Simulation summary

1. kesterite-type copper zinc tin sulphide, +1.2% biaxial strain in the (001) plane: HISS calculated electronic band gap 2.05 eV